Calculated properties

compound & space group & theory & remark & DOS within ~0.4 eV of E_F [states/eV per atom] \\
\hline
C12H12Br4CuN2 & P-1 & r²SCAN+D3(BJ)-ATM & doubtful: a missing or small moment may come from starting with too little spin, or none & 0.087 \\